compound	symmetry	theory	result
Pt8Zn2Al	C2/m	r2SCAN	colour CIELAB (L*) 84; colour CIELAB (a*) 0.00; colour CIELAB (b*) 3; colour CIELAB (C*) 3
CoBiBaO4	P-1, no. 2	r2SCAN+U	electron density of states mass 18 m_e; effective density of conduction states at 300 K 1.9e+21 per cm³; distance to the next conduction band of its spin 0.00 eV; hole mass 21 m_e; hole density of states mass 12 m_e; effective density of valence states at 300 K 1.1e+21 per cm³
Mn3(AsO4)(OH)4	Pnma	r2SCAN+U	formation energy -1.62 eV/atom
Bi4Ni3La3	I-43d, no. 220	r2SCAN	quadrupole coupling size (Ni) 2.09 MHz; highest NQR line (Ni) 1.04 MHz; field gradient Vzz (Bi) -12.8 ×10²¹ V/m²; field gradient's asymmetry (Bi) 0.00; quadrupole coupling size (Bi) 130 MHz; highest NQR line (Bi) 21.7 MHz
Au3MgBa2	Fmmm, no. 69	r2SCAN	interband ε2 (3 eV) 4.8; interband ε2 (5 eV) 5.4
NiHfTeO6	P-31c	r2SCAN+U	bulk over shear modulus 2.22; longitudinal sound speed 5.58 km/s; transverse sound speed 2.96 km/s; mean sound speed 3.31 km/s; Debye temperature 435 K; minimum lattice thermal conductivity 1.2 W/(m K)
CuCaSrSi3	Fmmm, no. 69	r2SCAN	field gradient Vzz (Sr) 1.03 ×10²¹ V/m²; field gradient's asymmetry (Sr) 0.72; quadrupole coupling size (Sr) 7.58 MHz; highest NQR line (Sr) 1.21 MHz; field gradient Vzz (Ca) -0.35 ×10²¹ V/m²; field gradient's asymmetry (Ca) 0.25
Ba3P2O8	P21/c, no. 14	r2SCAN	electron mass (at 26° from the normal to the bc plane) 0.53 m_e; electron mass (at 6° from [10−1]) 0.58 m_e; electron mass (along b) 0.68 m_e